Simulation summary

With ωB97M-V//ωB97X-D3(BJ), we obtain for the gas-phase dissociative ionization e⁻ + Mo(CO)3(PMe3) → Mo(CO)2(PMe3) + CO⁺ + 2 e⁻ (remark: not checked against measurements) a 0 K thermochemical threshold energy of 16.00 eV.

With ωB97M-V//ωB97X-D3(BJ), we obtain for the gas-phase dissociative ionization e⁻ + Si(vinyl)F2 → SiF2⁺ + C2H3 + 2 e⁻ (remark: not checked against measurements) a 0 K thermochemical threshold energy of 12.71 eV.

Calculations on the gas-phase dissociative electron attachment e⁻ + GaHEt → GaEt + H⁻ with CCSD(T)//ωB97X-D3(BJ) (remark: not checked against measurements) yield a 0 K thermochemical threshold energy of 0.89 eV.

Calculations on the gas-phase dissociative electron attachment e⁻ + toluene → Ph + CH3⁻ with PBE0-D3(BJ)//ωB97X-D3(BJ) (remark: not checked against measurements) yield a 0 K thermochemical threshold energy of 4.37 eV.

With r2SCAN-D4//ωB97X-D3(BJ), we obtain for e + SiH3(NH2) → H + SiH2(NH2)+ + 2e (dissociative ionization, gas phase) (remark: not checked against measurements) a 0 K thermochemical threshold energy of 10.48 eV.

Calculations on Br⁺ fragment ion production via e⁻ + ReBr3 → ReBr2 + Br⁺ + 2e⁻ in the gas phase with CCSD(T)//ωB97X-D3(BJ) (remark: not checked against measurements) yield a 0 K thermochemical threshold energy of 14.26 eV.

With ωB97M-V//ωB97X-D3(BJ), we obtain for the gas-phase dissociative ionization e⁻ + Sn(O)Me2 → Sn(O)Me + CH3⁺ + 2 e⁻ (remark: not checked against measurements) a 0 K thermochemical threshold energy of 12.04 eV.

Calculations on the gas-phase dissociative ionization e⁻ + MoCp2(OMe) → MoCp(OMe) + Cp⁺ + 2 e⁻ with PBE0-D3(BJ)//ωB97X-D3(BJ) (remark: not checked against measurements) yield a 0 K thermochemical threshold energy of 11.35 eV.